Ru(0001), with a quarter layer of O in hcp hollows (2×2), C atom (in C6H5S; bonded to H and 2 C, and to Ru of the surface; C-C 1.41 to 1.44 Å, C-surface Ru 2.36 Å) of reacted PhSH (split into C6H5S (on O and Ru) and H (on Ru)), coverage 0.99 per nm² by PBEsol ΔSCF on r2SCAN+rVV10 geometries (remark: not checked against measurements; other products may be lower) -> core-level C 1s binding-energy shift (relative to C bonded to H and 2 C in gaseous PhSH, 1.39 and 1.40 Å from its heavy neighbours, after adding the adsorbate-free surface's work function) -0.56 eV
neutral H atom interacting with a neutral Si atom in vacuum, positive sign corresponds to δ+ on Si, lowest electronic state obtained by scalar-relativistic r2SCAN -> dipole moment (0.25 Å apart) 0.01 D, dipole moment (0.3 Å apart) 0.05 D, dipole moment (0.35 Å apart) 0.10 D, dipole moment (0.4 Å apart) 0.14 D, dipole moment (0.45 Å apart) 0.17 D, dipole moment (0.5 Å apart) 0.18 D
the transition state for diffusion of C into the Si-terminated tetragonal WSi2(112) surface, 1.2 C atoms/nm², between its most stable site on the surface and that up to 2.15 Å deep by rev-vdW-DF2 -> height of C above the clean surface's top atoms -0.38 Å, distance from C to the nearest Si 1.84 Å, Bader charge of C -1.95 e
bare Rh(111) facet, reaction OMe* + H* → MeOH (ligand's removal by adsorbed hydrogen; following MeOH → OMe* + H*), in-plane supercell area 0.99 nm² by transition-state theory on r2SCAN+rVV10 (remark: not checked against measurements; r2SCAN+rVV10's magnetism here may be an artefact) -> log10 of the rate constant of crossing the barrier in s⁻¹ (100 °C) -0.4, log10 of the rate constant of crossing the barrier in s⁻¹ (200 °C) 2.5, log10 of the rate constant of crossing the barrier in s⁻¹ (300 °C) 4.4, log10 of the rate constant of crossing the barrier in s⁻¹ (400 °C) 5.8
reaction NiCp(NO)(g) + Si2H6(g) → NiSi2(s) + 1/3 CpH(g) + 2/3 C2H2(g) + HCN(g) + CO(g) + 10/3 H2(g) by ωB97M-V with measured sublimation enthalpies and rev-vdW-DF2's formation energy of the solid (remark: this method missed its lab check) -> reaction enthalpy at 298 K -2.03 eV
SiO2/Si(001) interface, Si dangling bond (backed by three Si, a model of the Pb1 centre) with added O near the interface, 0.7 Å on the silicon side of interface no. 2 by HISS (remark: one site in one model; the site was built around H, so may be tight; a lower structure may be missing; not checked against measurements) -> binding energy (positive if bound) relative to a free O atom (charge -1 before and after) 5.39 eV
α-cristobalite SiO2(101) with 4.9 single silanols per nm², band of the torsion of OH bonded to Si (2 modes per cell) at the reacting site after the step O-H* + Hf(OMe)4 → O-Hf(OMe)3* + MeOH, 1.6 nm² cell by rev-vdW-DF2 (remark: not checked against measurements; the product may have lower forms) -> infrared intensity (per cell, field normal to the surface) 13 km/mol
pristine β-Mo2N(001), surface Mo atom (bonded to 3 N; 2.2 Å below the surface's top heavy atom; one of 16 alike) by r2SCAN ΔSCF on r2SCAN+rVV10 geometries (remark: its lab check passed, but had no case like this; its calibration, in a metal, may not carry over) -> core-level Mo 3d5/2 binding energy (from the Fermi level, calibrated to one measured line) 228.11 eV
gas-phase dissociation NbCl5(AsH3)⁺ (in loosely held pieces) → NbCl5⁺ + AsH3 by ωB97M-V//ωB97X-D3(BJ) (remark: not checked against measurements; DFT may falsely share the charge between the ion's pieces) -> dissociation energy at 0 K 1.44 eV
CaSn (Cmcm), DFT-r2SCAN optimised structure, c0 < a0 < b0 by PBEsol + Boltzmann transport with a constant relaxation time (remark: the same calculation in r2SCAN missed its lab check on Hall coefficients for a constant mean free path; a component's sign depends on the scattering that is assumed) -> ordinary weak-field Hall coefficient at 295 K (negative if electron-like) (field along a) -8.01 ×10⁻¹⁰ m³/C, ordinary weak-field Hall coefficient at 295 K (negative if electron-like) (field along b) 4.84 ×10⁻¹⁰ m³/C, ordinary weak-field Hall coefficient at 295 K (negative if electron-like) (field along c) 1.21 ×10⁻¹⁰ m³/C, ordinary weak-field Hall coefficient at 295 K (negative if electron-like) (averaged over directions) -0.652 ×10⁻¹⁰ m³/C
monoclinic hafnium oxide, vacancy on the oxygen sublattice, charge +1, spin 1/2, on the O site with 3 Hf at a mean 2.08 Å, about C1 symmetry, nucleus: O with 4 Hf at 2.11 to 2.31 Å, 4.41 Å from the atom with the most spin by r2SCAN on HSE06 geometries -> quadrupole coupling eQVzz/h of ¹⁷O -0.85 MHz, net spin on the atom (in its Voronoi cell) 0.066 electrons
O adatom on the Mo(110) surface with an initial C areal density of 8.9 nm⁻², slab cell with a surface area of 1.12 nm² by RPBE//rev-vdW-DF2 (remark: the same calculation in rev-vdW-DF2 missed its lab check on clean surfaces; the surface itself rearranges; the layer has a lower arrangement that the search missed; may include a further rebuilding of the surface) -> formation energy (against H2O(g) and H2(g)) -1.69 eV, change in adsorption energy from the clean surface (positive if weaker) -0.29 eV
SrTiO3 (perovskite, 4 f.u. cell, 1 Nb in place of Ti, 1 N in place of O), most stable arrangement identified, P4 cell fully relaxed at 0 GPa by r2SCAN+rVV10 (remark: not checked against measurements) -> largest displacement of O from its ideal site 0.32 Å, largest displacement of N from its ideal site 0.03 Å
(Ca, Hf)-codoped w-Al0.67Sc0.33N with Ca on 8.33% and Hf on 8.33% of cation sites, σ = 0, single SQS configuration, Al24Sc16Hf4Ca4N48 by r2SCAN+rVV10 -> effective coordination number of Al 3.9, mean bond length of Al 1.914 Å, effective coordination number of Sc 4.0, mean bond length of Sc 2.094 Å, effective coordination number of Hf 4.1, mean bond length of Hf 2.068 Å
formation of V(O)F(OH)2 and V(O)(OH)3 from HF and V(O)(OH)2(OV(O)(OH)2) in an aqueous medium, undissociated species, c = 1 mol/L, pure H2O as implicit solvent only by PBE0-D3(BJ)/SMD//B3LYP-D4 (remark: checked against only a few measurements; the continuum hydrates HF too weakly) -> Gibbs energy of reaction at 25 °C -17.9 kJ/mol
HF2⁻-induced Si–C bond scission in SiF3–CH3 (low-k OSG cluster model) in aqueous solution, no further explicit waters, etchant at 1 mol/L, associative path by r2SCAN-D4/SMD//B3LYP-D4 (remark: this method missed its lab check; with so few waters the separated reactants lie too high, so the etchant seems too reactive) -> Gibbs energy of the reactant complex relative to the separated reactants (25 °C) 25.2 kJ/mol, Gibbs energy of the intermediate relative to the separated reactants (adduct, 25 °C) -8.0 kJ/mol, Gibbs energy of the second transition state relative to the separated reactants (Si-F forms, Si-C breaks and H transfer, 25 °C) 90.2 kJ/mol, Gibbs energy of the product complex relative to the separated reactants (25 °C) -135.2 kJ/mol
atomic chlorine adsorbed on CoSi2(110) exposing both Co and Si atoms by optB88-vdW//rev-vdW-DF2 (remark: the same calculation in rev-vdW-DF2 missed its lab check) -> adsorption energy (negative if bound) -3.34 eV, formation energy (against HCl(g) and H2(g)) -1.14 eV
dicalcium nitride (R-3m) by r2SCAN meta-GGA (remark: without dispersion, so weakly bound layers or chains may lie too far apart) -> lattice constant a (hexagonal axes) 3.591 Å, lattice constant c (hexagonal axes) 19.312 Å
Re2P (Pnma), r2SCAN-relaxed structure, b < a < c by r2SCAN + Boltzmann transport with a constant mean free path (remark: this method missed its lab check) -> apparent carrier density from the size of the mean Hall coefficient at 295 K 7.37 ×10²² cm⁻³, Hall mobility at 295 K per nm of mean free path 0.650 cm²/(V s)
bare W(110) versus amorphous Si3N4 with 4.3 NH2 and 4.3 NH per nm², initial uptake of dimethylbis(methylcyclopentadienyl)hafnium after the inhibitor aniline (100 Pa; a layer with a one-molecule gap in each cell wherever it stays), precursor at 10 Pa by transition-state theory on rev-vdW-DF2//r2SCAN+rVV10 (no better than guessing on published processes) (remark: this method missed its lab check on sticking probabilities; first steps on ideal surfaces, not a film's selectivity; one patch of a glass that a learned potential made; the slab has a lower form; this approach missed its lab check on selectivity; uptake on W(110) may be too high) -> log10 of the uptake rate on W(110) over that on Si3N4 (150 °C) 10.5, log10 of the uptake rate on W(110) over that on Si3N4 (250 °C) 9.8, log10 of the uptake rate on W(110) over that on Si3N4 (350 °C) 9.4
gas-phase reaction SnOI⁻ → SnI⁻ + O by ωB97M-V//ωB97X-D3(BJ) (remark: not checked against measurements) -> dissociation energy at 0 K 5.15 eV
tungsten (Im-3m), freestanding 4.04 nm (110) film, 18 monolayers, 300 K, transport along [1-1-1], projected onto atomic spheres by r2SCAN meta-GGA -> share of the ballistic conductance (layer 1 from the top) 10.4 %, share of the ballistic conductance (layer 2 from the top) 5.0 %, share of the ballistic conductance (layer 3 from the top) 5.2 %, share of the ballistic conductance (layer 4 from the top) 4.9 %, share of the ballistic conductance (layer 5 from the top) 4.8 %, share of the ballistic conductance (layer 6 from the top) 4.8 %
neutral N atom interacting with a neutral Zr atom in vacuum, lowest state found, E(AB) − E(A) − E(B) by scalar-relativistic ωB97M-V (remark: not checked against measurements) -> interaction energy (0.15 Å apart) 9283.2 eV, interaction energy (0.2 Å apart) 5435.6 eV, interaction energy (0.25 Å apart) 3498.6 eV, interaction energy (0.3 Å apart) 2313.5 eV, interaction energy (0.35 Å apart) 1577.3 eV, interaction energy (0.4 Å apart) 1109.5 eV
In-Ga-Zn oxide (amorphous, 4:1:1 metal atomic ratio), O atom (bonded to 2 In and 1 Ga; 3.09 Å from the defect) at an O vacancy holding two H (charge +2; as one H on metal and a hydroxyl; the missing O was bonded to 2 In, 1 Ga and 1 Zn; nearest metals In at 1.6 Å, Ga at 2.4 Å, In at 2.5 Å, Zn at 2.8 Å and In at 3.7 Å) by HSE06 on r2SCAN geometries (remark: such values missed their lab check; a learned potential made the glass) -> quadrupole coupling C_Q of ¹⁷O 5.56 MHz
fluorinated bixbyite In2O3(111) at a bridging F coverage of 3.4 nm⁻² by HSE06 ΔSCF on r2SCAN+rVV10 geometries (remark: its lab check passed, but had no case like this) -> core-level O 1s binding energy (interior line, about 4 Å deep, from the vacuum level, calibrated to one measured line) 535.37 eV
Al on Hf's site in a stack of monoclinic HfO2(010) between W(110) electrodes, 3.0 Å from the electrode's outer plane at interface 1, at a site bonded to 5 O, 9.4×10¹³ per cm² by r2SCAN meta-GGA (remark: one site in one model; not checked against measurements) -> formation energy at the electrode's Fermi level (against fcc Al and hcp Hf) 0.82 eV
indium arsenide (F-43m), substitutional Si on the In site at the (111) intrinsic stacking fault, q = +1 by PBEsol on rescaled r2SCAN geometries (VASP) (remark: not checked against measurements; uncertain by about 0.005 eV from the potential step across the fault) -> segregation energy (on the site nearest the fault plane, negative if bound, from the side of the polar fault on which the guest's energy is lower) 0.020 eV, segregation energy (on the lowest site near the fault, negative if bound, from the side of the polar fault on which the guest's energy is lower) -0.008 eV
additional CH3 on Ir(111) already covered with 7.8 CH3/nm², slab cell with a surface area of 1.03 nm² by RPBE//rev-vdW-DF2 (remark: the same calculation in rev-vdW-DF2 missed its lab check on clean surfaces) -> adsorption energy (negative if bound) -0.15 eV, change in adsorption energy from the clean surface (positive if weaker) 1.53 eV
low-density a-InGaZnO4 model with ρ = 5.24 g·cm⁻³, O atom (bonded to 2 In and 2 Zn; 3.36 Å from the defect) at an O vacancy holding one H (charge -1; as H on metal; the missing O was bonded to 2 In and 2 Zn; nearest metals In at 1.7 Å, Zn at 1.8 Å, In at 2.1 Å, Zn at 2.3 Å and Ga at 3.4 Å) by r2SCAN meta-GGA (remark: such values missed their lab check; a learned potential made the glass; it may ionize in a larger cell; metals trap two of the electrons, and in HSE06 such forms are almost never as stable as charge +1) -> quadrupole coupling C_Q of ¹⁷O 2.01 MHz, field-gradient asymmetry η 0.73
substitutional Cl at the O site in a-InGaZnO with In:Ga:Zn = 5:1:6, in place of an O atom that had three In nearest neighbors at 2.14, 2.20 and 2.21 Å by r2SCAN meta-GGA (remark: a learned potential made the glass; not checked against measurements; one site in one model) -> reaction energy of filling the O vacancy (negative if favourable) (from ½Cl2, charge 0 when empty and +1 when filled, Fermi level at the conduction band minimum) -2.35 eV, reaction energy of filling the O vacancy (negative if favourable) (from ½Cl2, charge +2 when empty and +1 when filled, Fermi level at the conduction band minimum) -1.59 eV
initially unpassivated RuAl(110) with bromine adsorbed to an areal density of 16.0 atoms/nm², 1.00 nm² slab cell by r2SCAN+rVV10 (remark: a rebuilt layer, which a real surface needn't reach; r2SCAN+rVV10's magnetism here may be an artefact; this method missed its lab check on level shifts) -> work function 6.98 eV, change in work function from the unmodified surface 2.15 eV
pristine β-Si3N4(0001), Cl atom (bonded to Si of the surface; Cl-surface Si 2.05 Å) of the adsorbed product of the step HfCl3* → HfCl2* + Cl* (earlier: HfCl4 dissociates at its bond to Cl), adsorption density 0.67 nm⁻² by r2SCAN ΔSCF on r2SCAN+rVV10 geometries (remark: not checked against measurements; the surface is metastable, as it has a lower form; the product may have lower forms) -> core-level Cl 2p3/2 binding-energy shift (relative to Cl bonded to Hf in gaseous HfCl4) -2.22 eV, initial-state part of the Cl 2p3/2 shift (relative to Cl bonded to Hf in gaseous HfCl4) -1.28 eV, final-state (screening) part of the Cl 2p3/2 shift (relative to Cl bonded to Hf in gaseous HfCl4) -0.94 eV